compound	theory	result
B for Si in plane 2 (site 1, with 2 Ti and 4 Si as neighbours) at a contact of amorphous Ti0.50Si0.50 on Si, sample 9	r2SCAN (VASP, relaxed)	segregation energy from the bulk -1.06 eV; shift of the electron barrier 0.0713 eV; volume added by the dopant -14.0 Å³
H3Si-OSiF3	ωB97M-V (PySCF, def2-TZVPD)	Si-O bond energy 5.851 eV; reaction energy with an F atom -0.595 eV; reaction energy with a CF radical -0.968 eV
S-doped Mo Σ3(112) GB (open and compact sites both substituted, 2-fold cell)	PET-MAD (a learned potential)	segregation energy per defect -1.22 eV; boundary energy -1.01 J/m²; excess volume 1.12 Å
a Σ19(116) grain boundary in Mo with S in hole 1 and O in hole 2 and O for its tight atom	PET-MAD (a learned potential)	segregation energy per defect -2.29 eV; excess volume 1.11 Å
S for Si in plane 2 (site 1, with 4 Si as neighbours) at a contact of amorphous Ti0.50Si0.50 on Si, sample 23	r2SCAN meta-GGA	volume added by the dopant 0.369 Å³; energy left once the dopant is taken out 0.00024 eV; volume change left once the dopant is taken out, in size 0.013 Å³
Ge hopping along S(for O)-Si⁴⁺-O at a Si(001)/SiO2 interface, model A (around 3: Si-O-Si 124° and 162°) at -5.0% strain	PET-MAD (a learned potential)	formation energy relative to the atom in crystalline Si 4.36 eV; energy change in the hop -0.0365 eV
O₂ on the oxygen-precovered (0001) surface of rhenium (1/2 monolayer O)	the mean of r2SCAN and BEEF-vdW	O2 dissociation barrier 0.00 eV; O2 dissociative adsorption energy -5.90 eV; work function before O2 arrives 5.72 eV
Ru (101̄1) grain boundary with substitutional Cl at the tight site	PET-MAD (a learned potential)	segregation energy per defect -1.05 eV; excess volume 1.07 Å
adsorbed oxygen on a single-layer Ni skin on Cu(111) (slab strained by +7.5%)	BEEF-vdW (Quantum ESPRESSO)	O adsorption energy at 1/4 ML -2.83 eV; change in work function at 1/4 ML 0.32 eV
Ga for Si in plane 1 (site 1, with 2 Ge and 2 Si as neighbours) at a contact of amorphous Ti0.50(Si,Ge)0.50 on Si0.5Ge0.5, sample 13	HSE06 + spin-orbit coupling	segregation energy from the bulk -0.432 eV; shift of the electron barrier 0.110 eV
O hopping along O-Si⁴⁺-O in amorphous SiO2, model B (around 110: Si-O-Si 144° and 135°) at -2.1% strain with charge -1	PET-MAD (a learned potential)	formation energy relative to the atom in crystalline Si and a host with the same charge 4.84 eV; migration barrier 1.19 eV
O/Pt(111) (ε = +2%, 300 L O₂ dosed at 600 K)	kinetic Monte Carlo on PET-MAD (a learned potential)	oxygen coverage 0.58 ML
arsenic dopant occupying silicon site 7 (surrounded by 7 Ti, 2 Ge and 1 Si) in the film of an a-Ti₀.₅₀(Si,Ge)0.50-on-Si₀.₅Ge₀.₅ contact (wide sample 3)	HSE06 (our DFT code, unrelaxed)	segregation energy from the bulk -1.05 eV; shift of the electron barrier -0.0404 eV
oxygen on a monolayer of Pb on Pb on Y(0001) at +5.5% strain	PET-MAD (a learned potential)	O adsorption energy at 1/4 ML -2.47 eV; O adsorption energy from 1/4 to 1/2 ML -2.70 eV; O adsorption energy from 1/2 to 1 ML -2.17 eV; upright O vibration at 1/4 ML 240 cm⁻¹
a (11-23) grain boundary in Ru	LDA (CP2K, unrelaxed, minimal basis)	specific resistance 0.4832 fΩ m²
formation of ClH₂Si–Al(SiH₃)–F by insertion of Al(SiH₃) into ClH₂Si–F	OrbMol (a learned potential, on PBE0 structures)	binding energy of the complex 19.65 kJ/mol; insertion barrier 51.62 kJ/mol; reaction energy -149.82 kJ/mol
sample 3 of the contact of amorphous Ni₀.₅₀Si₀.₅₀ on silicon with Si replaced by Se at plane 1, site 1 (4 Si neighbours)	a tunnelling model on r2SCAN (VASP, unrelaxed)	log10 of the contact resistivity in Ω cm² -9.42
oxygen on a monolayer of V on Os on Ru(0001) at -3% strain	r2SCAN (VASP)	O adsorption energy at 1/4 ML -5.84 eV; O adsorption energy from 1/4 to 1/2 ML -5.03 eV; O adsorption energy from 1/2 to 1 ML -3.86 eV; upright O vibration at 1/4 ML 539 cm⁻¹
Al dopant occupying Si site 3 in plane 2 of an amorphous Ti₀.₆₂Si₀.₃₈ contact to Si (1 Ti and 4 Si nearest neighbors, sample 1)	a tunnelling model on r2SCAN (VASP, relaxed)	log10 of the contact resistivity in Ω cm² -9.12
oxygen on a monolayer of Al on Rh on Al(111) at -4.5% strain	the mean of r2SCAN and BEEF-vdW	O adsorption energy at 1/4 ML -4.42 eV; O adsorption energy from 1/4 to 1/2 ML -4.38 eV; O adsorption energy from 1/2 to 1 ML -4.70 eV; change in work function at 1/4 ML 0.25 eV; upright O vibration at 1/4 ML 479 cm⁻¹; energy of swapping the top two layers under oxygen 2.3 eV/atom
Se for Si in plane 2 (site 4, with 1 Co and 4 Si as neighbours) at a contact of amorphous Co0.50Si0.50 on Si, sample 2	PET-MAD (a learned potential, unrelaxed)	segregation energy from the bulk -0.946 eV
P diffusion step along O-Si⁴⁺-O in a-SiO₂ (model A, site 134, θ(Si-O-Si) = 171°, 138°)	r2SCAN (CP2K, on a learned potential's structure)	formation energy relative to the atom in crystalline Si 3.26 eV; energy change in the hop -0.701 eV
amorphous Mo₀.₃₃Si₀.₆₇ contact on Si (sample 3) with Sb in place of the Si atom at site 1 in the film (adjacent to 2 Mo and 2 Si)	r2SCAN meta-GGA	volume added by the dopant 4.59 Å³; energy left once the dopant is taken out 0.0022 eV; volume change left once the dopant is taken out, in size 0.047 Å³
substitutional Se dopant on the Si site with 4 Ti and 3 Si neighbours (site 1) in an amorphous Ti₀.₅₀(Si,Ge)0.50 contact layer on Si₀.₅Ge₀.₅ (sample 4)	r2SCAN meta-GGA	volume added by the dopant 7.29 Å³; energy left once the dopant is taken out 0.0010 eV; volume change left once the dopant is taken out, in size 0.57 Å³
a Σ7(123) grain boundary in Cu with its roomy atom taken out and its tight atom taken out	PET-MAD (a learned potential, grain ang: 18, relaxed ang: 13)	segregation energy per defect -1.19 eV; boundary energy 0.924 J/m²; excess volume 0.241 Å
O on Ni(111) exposed to 3 L O₂ at 350 K	kinetic Monte Carlo on the mean of r2SCAN and BEEF-vdW	oxygen coverage 0.23 ML
oxygen on a monolayer of Pd on Au(111), after 1000 L of O2 at 480 K	kinetic Monte Carlo on r2SCAN (our DFT code, hop ceiling: 10, lattice side: 15)	oxygen coverage 0.25 ML
a Σ13(510) grain boundary in W with P in hole 1 and its roomy atom taken out	PET-MAD (a learned potential)	segregation energy per defect -2.30 eV; excess volume 1.16 Å
Si hopping along Si⁰-Si²⁺-NH(for O) at a rough Si(001)/SiO2 interface (entry 27: Si-Si 2.45 Å, Si-O-Si 142°) at +1.0% strain	r2SCAN (VASP, relaxed, arrangements: 3)	formation energy relative to the atom in crystalline Si 3.15 eV; energy change in the hop -0.666 eV
oxygen on a monolayer of Ru on Rh(111)	PET-MAD (a learned potential)	O adsorption energy at 1/4 ML -3.88 eV; O adsorption energy from 1/4 to 1/2 ML -3.46 eV; O adsorption energy from 1/2 to 1 ML -2.52 eV; upright O vibration at 1/4 ML 528 cm⁻¹
sulfur-substituted Σ17(223) boundary in copper (second structure, solute on the tightly packed site)	PET-MAD (a learned potential)	segregation energy per defect -0.0745 eV; boundary energy 0.856 J/m²; excess volume 0.799 Å
Ru (213̄0) grain boundary with substitutional S at the tight site	LDA (CP2K, unrelaxed, minimal basis)	specific resistance 0.6634 fΩ m²